First-principles data

compound, symmetry, method, volume [Å³/atom]
Y3Pt2Ag3, P-62m, GGA-PBEsol, 21.1
KPbBi, P63mc, r2SCAN meta-GGA, 40.1
AgAlCo₂Cu₄, "Pmm2, orthorhombic", MACE-MPA-0 (machine-learned potential), 12.6
CuMg₄Pd₃, "C2/m, monoclinic", r2SCAN meta-GGA, 15.6